HSE06+D3 predicts that Al$_4$Se$_4$BrClI$_2$ (P1) has a calculated min. direct gap of 2.880 eV.

rVV10 gives C$_6$Br$_2$N$_4$S$_2$ (P2$_1$/c) (under 6 GPa) a calculated min. direct gap of 0.800 eV.

hybrid DFT (HSE06) predicts that InCuGe$_2$O$_6$ (R3) (in the CuInSi$_2$O$_6$ lattice) has a calculated min. direct gap of 1.815 eV.

hybrid DFT (HSE06) gives rhombohedral perovskite GaLaO$_3$ ([0001], [1$\bar{1}$00] shear strain component = +3.6%) a calculated min. direct gap of 5.572 eV, an E$_{strain}$ of 3.917 meV atom⁻¹ and a τ$_{shear}$ of 2.983 GPa. In the lab, unstrained GaLaO3 (orthorhombic perovskite, Pnma) shows a band gap of 4.4 eV.

TASK predicts that BiO$_2$ (C2/c) (+3% equibiaxial strain in (001)) has a calculated min. direct gap of 1.617 eV. Experiment gives unstrained BiO2 (monoclinic, C2/c) an optical gap of 2.0 eV (powder, UV-Vis diffuse reflectance).

GW (G0W0 from HSE06) predicts that SnHgF$_6$ (R$\bar{3}$) (in the HgVF$_6$ lattice) has a calculated min. direct gap of 6.375 eV.

B3LYP predicts that LaPtSbO6 (P312) (-2.4% biaxial strain in the (10-10) plane, other dimensions held) has a calculated min. direct gap of 4.734 eV.

B1WC gives Sr$_2$CN$_2$H$_2$ (P$\bar{3}$m1) a calculated min. direct gap of 4.714 eV.

GW (G0W0 from r²SCAN) gives AlGaPAs (Pmm2) (under 6 GPa) a calculated min. direct gap of 2.147 eV.

DD-PBE0 gives ScYCs$_2$Se$_4$ (P$\bar{3}$m1) a calculated min. direct gap of 3.249 eV.

hybrid DFT (HSE06) gives Rb$_2$GeCl$_4$ (C2/m) (in the Rb$_2$SnCl$_4$ lattice) (remark: doubtful: it relaxed to a cell whose proportions differ from the given one's by over 8%) a calculated min. direct gap of 3.825 eV.

HSE06+D3(BJ) predicts that Au$_2$SnCl$_8$ (P$\bar{1}$) has a calculated min. direct gap of 1.516 eV.

HISS predicts that C$_8$H$_9$NO (P$\bar{1}$) has a calculated min. direct gap of 5.002 eV.

rSCAN predicts that an isolated sheet of MoSeTe has a calculated min. direct gap of 1.310 eV.

hybrid DFT (HSE06) gives Hf2FePtSb2 (I-42d) (+2.4% biaxial strain in the (001) plane, other dimensions held) a calculated min. direct gap of 1.553 eV, a harmonic mean of the directional hole effective masses of 0.344 m₀ and an average in-plane stress (σ$_{xx}$ + σ$_{yy}$)/2 (tensile > 0) of 7.910 GPa.

hybrid DFT (HSE06) predicts that SrSnP2O8 (C2/m) has a calculated min. direct gap of 6.004 eV and a harmonic mean of the directional hole effective masses of 1.944 m₀.

hybrid DFT (HSE06) predicts that Zn$_4$MgS$_4$Te (Imm2) has a calculated min. direct gap of 2.179 eV.

M05 predicts that Ta$_2$In$_4$O$_{11}$ (P$\bar{1}$) (in the Bi$_4$Ta$_2$O$_{11}$ lattice) has a calculated min. direct gap of 3.891 eV.

DFT (PBEsol) predicts that Cd$_4$SSe$_2$Te (I$\bar{4}$2m) has a calculated min. direct gap of 0.571 eV.

hybrid DFT (HSE06) gives AgYBaSe$_3$ (Cmcm) (+1% equibiaxial strain in (001)) a calculated min. direct gap of 2.427 eV.

HSE06+D3 gives Bi$_2$Sb$_2$STe$_5$ (R3m) (+2% [11$\bar{2}$0] uniaxial strain) a calculated min. direct gap of 0.704 eV, an E$_{strain}$ of 1.955 meV atom⁻¹ and a longitudinal stress in uniaxial tension (+) or compression (−) of 1.121 GPa.

vdW-DF2 predicts that NaCdI3 (R-3) (-2% biaxial strain in the (0001) plane) has a calculated min. direct gap of 1.795 eV.

DD-r²SCANH gives InTlF$_2$ (Amm2) a calculated min. direct gap of 2.953 eV.

hybrid DFT (HSE06) predicts that Ba3SrNi4O8 (Imm2) has a calculated min. direct gap of 2.939 eV.